Computed values

At the HSE06 on r2SCAN+rVV10 geometries level, polar orthorhombic (Pca21) Hf0.5Zr0.5O2 with La on 6.25% of the cation sites and compensating vacancies on 1.56% of the O sites ((111) film at +3% biaxial strain, one quasi-random Hf15Zr15La2O63 cell, uniform polarization reversal with oxygen crossing the cation planes, through Pbcm) (remark: not checked against measurements) shows a polarisation switching barrier of 180.0 meV per formula unit.
At the r2SCAN+rVV10 level, polar orthorhombic (Pca21) HfO2 with Ti on 6.25% of the cation sites ((111) film, -3% biaxial strain, Hf30Ti2O64 SQS cell, homogeneous polarization switching with polar and spacer layers interchanged) (remark: not checked against measurements) shows a polarisation switching barrier of 44.2 meV per formula unit, a ΔE between final and initial polarization states, E_final − E_initial, with dopants kept on their original sites of 0.0 meV per formula unit, a spontaneous polarisation along c, taken as half the switched charge of 61.3 μC/cm2 and a spontaneous polarisation normal to the film surface, Ps,⊥ of 37.0 μC/cm2.
According to HSE06 on r2SCAN+rVV10 geometries, ZnO (wurtzite), Mg content 75% of cation sites (zero stress, single Mg36Zn12O48 SQS, homogeneous polarization switching via the nonpolar h-BN-like phase) (remark: not checked against measurements; the path passes a structure below both polar states) has a polarisation switching barrier of 19.9 meV per formula unit.
At the r2SCAN+rVV10 level, Ta,N-codoped polar orthorhombic Hf0.5Zr0.5O2 (Pca2₁) with Ta on 3.12% of cation sites and N on 1.56% of anion sites (fully relaxed at zero stress, one Zr16Hf15TaO63N special quasirandom structure, uniform switching path that exchanges the polar and spacer layers) (remark: not checked against measurements; another path to the same state is lower) shows a polarisation switching barrier of 94.3 meV per formula unit.
According to PBEsol, polar orthorhombic (Pca21) Hf0.5Zr0.5O2 with Ti on 6.25% of the cation sites ((001) film, -2% biaxial strain, Hf15Zr15Ti2O64 SQS cell, homogeneous polarization switching with polar and spacer layers interchanged) (remark: not checked against measurements) has a polarisation switching barrier of 63.7 meV per formula unit, a ΔE between final and initial polarization states, E_final − E_initial, with dopants kept on their original sites of 0.1 meV per formula unit and a spontaneous polarisation along c, taken as half the switched charge of 61.8 μC/cm2.
At the r2SCAN+rVV10 level, wurtzite GaN with Lu on 16.7% of the cation sites ((0001) film at -2% biaxial strain, one quasi-random Ga40Lu8N48 cell, uniform polarization reversal through the layered hexagonal structure) (remark: not checked against measurements) shows a polarisation switching barrier of 554.5 meV per formula unit, a ΔE between final and initial polarization states, E_final − E_initial, with dopants kept on their original sites of 2.3 meV per formula unit and a spontaneous polarisation along c, taken as half the switched charge of 132.3 μC/cm2.
According to r2SCAN+rVV10, In,Nb-codoped polar orthorhombic ZrO2 (Pca2₁) with 6.25% In and 6.25% Nb on the cation sites (cell relaxed to zero stress, single Zr28In2Nb2O64 SQS, all units switched together through Pbcm, oxygen penetrating the cation planes) (remark: not checked against measurements) has a polarisation switching barrier of 122.9 meV per formula unit, a ΔE between final and initial polarization states, E_final − E_initial, with dopants kept on their original sites of 1.1 meV per formula unit and a spontaneous polarisation along c, taken as half the switched charge of 66.8 μC/cm2.
According to r2SCAN+rVV10, polar orthorhombic (Pca21) HfO2 with Ce on 9.38% of the cation sites (zero stress, one Hf29Ce3O64 SQS supercell, coherent switching path through the t-phase) (remark: not checked against measurements) has a polarisation switching barrier of 63.0 meV per formula unit, a ΔE between final and initial polarization states, E_final − E_initial, with dopants kept on their original sites of 3.3 meV per formula unit and a spontaneous polarisation along c, taken as half the switched charge of 50.3 μC/cm2.
According to PBEsol, wurtzite-structure AlN containing 16.7 at.% magnesium and 8.33 at.% vanadium relative to total cations (zero stress, single Al36Mg8V4N48 SQS, homogeneous polarization switching via the nonpolar h-BN-like phase) (remark: not checked against measurements) has a polarisation switching barrier of 119.6 meV per formula unit, a ΔE between final and initial polarization states, E_final − E_initial, with dopants kept on their original sites of 6.6 meV per formula unit and a spontaneous polarisation along c, taken as half the switched charge of 130.0 μC/cm2.
At the r2SCAN+rVV10 level, polar orthorhombic (Pca21) HfO2 with Ce on 3.12% of the cation sites (stress-free, one quasi-random Hf31CeO64 cell, uniform polarization reversal through the tetragonal structure) (remark: not checked against measurements) shows a polarisation switching barrier of 78.2 meV per formula unit, a ΔE between final and initial polarization states, E_final − E_initial, with dopants kept on their original sites of -0.1 meV per formula unit and a spontaneous polarisation along c, taken as half the switched charge of 53.0 μC/cm2.
At the PBEsol level, aluminum- and scandium-doped Pca2_1 ZrO2 with the two dopants on 3.12% and 3.12% of the cation sites respectively and 1.56% of the O sites vacant for charge compensation (cell relaxed to zero stress, single Zr30AlScO63 SQS, all units switched together through Pbcm, oxygen penetrating the cation planes) (remark: not checked against measurements) shows a polarisation switching barrier of 119.9 meV per formula unit, a ΔE between final and initial polarization states, E_final − E_initial, with dopants kept on their original sites of 2.3 meV per formula unit and a spontaneous polarisation along c, taken as half the switched charge of 67.6 μC/cm2.
At the PBEsol level, polar orthorhombic (Pca21) ZrO2 with Ti on 6.25% of the cation sites ((001)-oriented film at -3% biaxial strain, single Zr30Ti2O64 special quasirandom structure, lowest unconstrained polarization-switching path found for 32 formula units) (remark: not checked against measurements; the path passes a structure below both polar states) shows a polarisation switching barrier of 21.9 meV per formula unit.
According to r2SCAN, Al,Ta-codoped polar orthorhombic Hf0.5Zr0.5O2 (Pca2₁) with 6.25% Al and 6.25% Ta on the cation sites (zero stress, one Hf14Zr14Al2Ta2O64 SQS supercell, best unconstrained minimum-energy path found for switching 32 f.u.) (remark: not checked against measurements) has a polarisation switching barrier of 22.8 meV per formula unit.
According to LDA, Nb,N-codoped polar orthorhombic ZrO2 (Pca2₁) with Nb on 12.5% of cation sites and N on 6.25% of anion sites (fully relaxed at zero stress, one Zr28Nb4O60N4 special quasirandom structure, uniform switching path that exchanges the polar and spacer layers) (remark: not checked against measurements) has a polarisation switching barrier of 66.7 meV per formula unit, a ΔE between final and initial polarization states, E_final − E_initial, with dopants kept on their original sites of 36.5 meV per formula unit and a spontaneous polarisation along c, taken as half the switched charge of 59.9 μC/cm2.
At the HSE06 on r2SCAN+rVV10 geometries level, polar orthorhombic (Pca21) ZrO2 with Ti on 18.8% of the cation sites (cell relaxed to zero stress, single Zr26Ti6O64 SQS, all units switched together through Pbcm, oxygen penetrating the cation planes) (remark: not checked against measurements) shows a polarisation switching barrier of 125.0 meV per formula unit.
According to r2SCAN+rVV10, GaN (wurtzite), Sc content 20.8% of cation sites (zero stress, one Ga38Sc10N48 SQS supercell, best unconstrained minimum-energy path found for switching 48 f.u.) (remark: not checked against measurements) has a polarisation switching barrier of 98.1 meV per formula unit.
According to PBEsol, polar orthorhombic (Pca21) HfO2 with Y on 3.12% of the cation sites, Sc on 3.12% of the cation sites and compensating vacancies on 1.56% of the O sites (stress-free, one quasi-random Hf30YScO63 cell, uniform polarization reversal through the tetragonal structure) (remark: not checked against measurements) has a polarisation switching barrier of 62.2 meV per formula unit, a ΔE between final and initial polarization states, E_final − E_initial, with dopants kept on their original sites of 9.3 meV per formula unit and a spontaneous polarisation along c, taken as half the switched charge of 50.3 μC/cm2.
According to HSE06 on r2SCAN+rVV10 geometries, polar orthorhombic (Pca21) ZrO2 with Ce on 6.25% of the cation sites (cell relaxed to zero stress, single Zr30Ce2O64 SQS, all units switched together through Pbcm, oxygen penetrating the cation planes) (remark: not checked against measurements) has a polarisation switching barrier of 162.8 meV per formula unit.
At the r2SCAN level, Gd,Nb-codoped polar orthorhombic HfO2 (Pca2₁) with 3.12% Gd and 3.12% Nb on the cation sites (zero stress, one Hf30GdNbO64 SQS supercell, best unconstrained minimum-energy path found for switching 32 f.u.) (remark: not checked against measurements) shows a polarisation switching barrier of 62.2 meV per formula unit.
At the HSE06 on r2SCAN+rVV10 geometries level, AlN (wurtzite), Sc content 45.8% of cation sites (zero stress, one Al26Sc22N48 SQS supercell, best unconstrained minimum-energy path found for switching 48 f.u.) (remark: not checked against measurements; the saddle is unconfirmed) shows a polarisation switching barrier of 20.4 meV per formula unit.
According to r2SCAN, Al-substituted polar orthorhombic HfO2 with Al on 6.25% of cation sites and 1.56% of the O sites vacant to compensate it (zero stress, one Hf30Al2O63 SQS supercell, coherent switching path through the t-phase) (remark: not checked against measurements; the tetragonal structure is distorted) has a polarisation switching barrier of 55.8 meV per formula unit, a ΔE between final and initial polarization states, E_final − E_initial, with dopants kept on their original sites of 36.4 meV per formula unit and a spontaneous polarisation along c, taken as half the switched charge of 41.9 μC/cm2.
According to r2SCAN+rVV10, polar orthorhombic (Pca21) HfO2 with 75% Zr on the cation sites, the dopants filling adjacent cation planes in turn, normal to the a axis (Zr24Hf8O64 simulation cell under stress-free conditions, homogeneous 180° switching through the Pbcm structure with oxygen crossing the metal-atom planes) (remark: not checked against measurements) has a polarisation switching barrier of 138.4 meV per formula unit, a ΔE between final and initial polarization states, E_final − E_initial, with dopants kept on their original sites of 0.0 meV per formula unit and a spontaneous polarisation along c, taken as half the switched charge of 66.8 μC/cm2.
At the LDA level, ferroelectric Pca21-phase Hf0.75Zr0.25O2 with uncompensated V_O (1.56% of O sites) (cell relaxed to zero stress, single Hf24Zr8O63 SQS, all units switched together through Pbcm, oxygen penetrating the cation planes) (remark: not checked against measurements) shows a polarisation switching barrier of 143.8 meV per formula unit, a ΔE between final and initial polarization states, E_final − E_initial, with dopants kept on their original sites of 1.5 meV per formula unit and a spontaneous polarisation along c, taken as half the switched charge of 66.2 μC/cm2.
At the r2SCAN level, polar orthorhombic (Pca21) HfO2 ((001) film at -2% biaxial strain, uniform polarization reversal with the polar and spacer layers swapping roles) (remark: not checked against measurements) shows a polarisation switching barrier of 90.0 meV per formula unit and a spontaneous polarisation along c, taken as half the switched charge of 58.7 μC/cm2.
According to r2SCAN, polar orthorhombic (Pca21) HfO2 with Ce on 6.25% of the cation sites ((111) film, +2% biaxial strain, Hf30Ce2O64 SQS cell, homogeneous polarization switching via Pbcm with O crossing the cation planes) (remark: not checked against measurements) has a polarisation switching barrier of 189.0 meV per formula unit, a ΔE between final and initial polarization states, E_final − E_initial, with dopants kept on their original sites of -6.3 meV per formula unit and a spontaneous polarisation along c, taken as half the switched charge of 74.6 μC/cm2.
According to r2SCAN+rVV10, Sc,Ta-codoped polar orthorhombic HfO2 (Pca2₁) with 12.5% Sc and 12.5% Ta on the cation sites (fully relaxed at zero stress, one Hf24Sc4Ta4O64 special quasirandom structure, uniform switching path that exchanges the polar and spacer layers) (remark: not checked against measurements) has a polarisation switching barrier of 74.2 meV per formula unit, a ΔE between final and initial polarization states, E_final − E_initial, with dopants kept on their original sites of 1.9 meV per formula unit and a spontaneous polarisation along c, taken as half the switched charge of 54.7 μC/cm2.
At the LDA level, Ca-substituted polar orthorhombic ZrO2 with Ca on 3.12% of cation sites and 1.56% of the O sites vacant to compensate it ((111) film, +2% biaxial strain, Zr31CaO63 SQS cell, homogeneous polarization switching via Pbcm with O crossing the cation planes) (remark: not checked against measurements) shows a polarisation switching barrier of 144.8 meV per formula unit, a ΔE between final and initial polarization states, E_final − E_initial, with dopants kept on their original sites of -0.5 meV per formula unit and a spontaneous polarisation along c, taken as half the switched charge of 69.0 μC/cm2.
According to HSE06 on r2SCAN+rVV10 geometries, Y,Ta-codoped polar orthorhombic ZrO2 (Pca2₁) with 12.5% Y and 12.5% Ta on the cation sites (zero stress, one Zr24Y4Ta4O64 SQS supercell, coherent switching path through the t-phase) (remark: not checked against measurements) has a polarisation switching barrier of 28.8 meV per formula unit.
According to r2SCAN, Ba-substituted polar orthorhombic HfO2 with Ba on 3.12% of cation sites and 1.56% of the O sites vacant to compensate it ((001) film with εxx = εyy = -1% in the film plane, one Hf31BaO63 SQS supercell, all polar units switched together via the tetragonal phase) (remark: not checked against measurements) has a polarisation switching barrier of 93.9 meV per formula unit, a ΔE between final and initial polarization states, E_final − E_initial, with dopants kept on their original sites of 55.4 meV per formula unit and a spontaneous polarisation along c, taken as half the switched charge of 49.3 μC/cm2.
According to r2SCAN, polar orthorhombic (Pca21) HfO2 with Al on 6.25% of the cation sites and Nb on 6.25% of the cation sites (stress-free, one quasi-random Hf28Al2Nb2O64 cell, uniform polarization reversal with the polar and spacer layers swapping roles) (remark: not checked against measurements) has a polarisation switching barrier of 27.9 meV per formula unit, a ΔE between final and initial polarization states, E_final − E_initial, with dopants kept on their original sites of 9.3 meV per formula unit and a spontaneous polarisation along c, taken as half the switched charge of 45.9 μC/cm2.
According to LDA, ZnO (wurtzite), Mg content 8.33% of cation sites (zero stress, one Zn44Mg4O48 SQS supercell, best unconstrained minimum-energy path found for switching 48 f.u.) (remark: not checked against measurements) has a polarisation switching barrier of 63.7 meV per formula unit.
At the r2SCAN level, Pca2_1 ZrO2:Sn with 6.25% Sn on the cation sublattice and 1.56% uncompensated O vacancies on the O sublattice (fully relaxed at zero stress, one Zr30Sn2O63 special quasirandom structure, uniform switching path that exchanges the polar and spacer layers) (remark: not checked against measurements) shows a polarisation switching barrier of 42.2 meV per formula unit, a ΔE between final and initial polarization states, E_final − E_initial, with dopants kept on their original sites of 19.9 meV per formula unit and a spontaneous polarisation along c, taken as half the switched charge of 47.0 μC/cm2.